First-principles data

Task: estimate the r²SCAN result for Y6Ge3Se2S (space group C2/m) ((001) plane strained biaxially by +0.75%).
Answer: density of states within about 0.4 eV of the Fermi energy 0.206 states/eV per atom, E_strain 1.124 meV per atom and half-trace of the in-plane stress tensor (compression negative) 1.022 GPa